* calcium nickel nitride (No. 131): r2SCAN+rVV10 average DOS within approximately ±0.2 eV of the Fermi level 0.444 states/eV per atom, intraband plasma frequency ω_p (isotropic average) 4.071 eV, unscreened plasma energy in the basal plane 4.951 eV, Drude plasma energy ħω_p along the c axis 0.833 eV, orientation-averaged ρλ product 13.95 10⁻¹⁶ Ω m², basal-plane resistivity scaling figure of merit (ρ_0λ) 9.431 10⁻¹⁶ Ω m²
* ZrHfS3Te (P3m1): r2SCAN+rVV10+SOC average DOS within approximately ±0.2 eV of the Fermi level 0.219 states/eV per atom
* TaW4Ru (No. 164): LAK average DOS within approximately ±0.2 eV of the Fermi level 0.676 states/eV per atom
* FeCo4Al3 (P4/mmm): r2SCAN meta-GGA average DOS within approximately ±0.2 eV of the Fermi level 0.243 states/eV per atom, spin polarization near E_F 40.97 %, Voigt–Reuss–Hill shear modulus 127.1 GPa, E_Hill 312.3 GPa, second-order elastic constant C11 328.4 GPa, second-order elastic constant C12 119.2 GPa
* Pd4AuCuSn2 (Amm2): DFT (PBEsol) average DOS within approximately ±0.2 eV of the Fermi level 0.437 states/eV per atom
* La3CuGe3 (No. 44), biaxially strained by -2% in the (001) plane: TASK average DOS within approximately ±0.2 eV of the Fermi level 0.681 states/eV per atom
* FeSi-type PtAl: rev-vdW-DF2 average DOS within approximately ±0.2 eV of the Fermi level 0.218 states/eV per atom
* TiIrAl5 (No. 123): mBEEF average DOS within approximately ±0.2 eV of the Fermi level 0.404 states/eV per atom
* SrPbP (No. 129): N12 average DOS within approximately ±0.2 eV of the Fermi level 0.259 states/eV per atom
* HfZrV2Ge2 (No. 107), in the unit cell of HfZrNb2Ge2: HSE06 hybrid DFT average DOS within approximately ±0.2 eV of the Fermi level 0.413 states/eV per atom
* SrPdAs (No. 194), in the unit cell of SrPdP: DFT (PBEsol) average DOS within approximately ±0.2 eV of the Fermi level 0.559 states/eV per atom
* PtPdSe4 (C2/m), +1.5% biaxial strain in the (100) plane, other dimensions held: HISS average DOS within approximately ±0.2 eV of the Fermi level 0.199 states/eV per atom